DFT results

## NH3 adsorbed on amorphous HfO2 with 6.7 OH per nm², coverage 0.84 per nm², intact
r2SCAN+rVV10 results
remark: one small patch, and a learned potential made the glass
shortest N_ads–Hf_surf bond distance: 2.42 Å
largest change in d(N–H) from the free to the adsorbed molecule: 0.004 Å